First-principles data

Q: What does AM05 give for monoclinic Sn3Ge3STe5 (Cm, no. 8) (remark: doubtful: it includes the strain energy of another functional's geometry)?
A: The energy of formation is -0.16 eV per atom.

Q: What does MACE-MPA-0 (machine-learned potential) give for tetragonal Lu5FeAg4 (P4/mmm, no. 123)?
A: The energy of formation is -0.27 eV per atom.

Q: What does r2SCAN meta-GGA give for triclinic ScBiS3 (P-1, no. 2) (P-1 order with 58% unlike pairs)?
A: The energy of formation is -1.27 eV per atom.

Task: estimate the DFT (PBEsol) result for cubic HfPdFeGa (F-43m, no. 216) (remark: not the ground state).
Answer: energy of formation -0.47 eV per atom

Task: estimate the r2SCAN meta-GGA result for rhombohedral AgCu3S2 (R-3m, no. 166).
Answer: energy of formation -0.04 eV per atom

Q: What does DFT (PBEsol) give for monoclinic Zr3Ni2Si3Ge (Cm, no. 8)?
A: The energy of formation is -0.89 eV per atom.

Task: estimate the r²SCAN+rVV10 result for In2Te3 (Imm2).
Answer: energy of formation -0.41 eV per atom
As measured, In2Te3 (F-43m) has a formation enthalpy of -47.4 kcal/mol (298 K, combustion calorimetry).

Q: What does HSE06 hybrid DFT give for triclinic SrCaWO5 (P1, no. 1)?
A: The energy of formation is -2.72 eV per atom.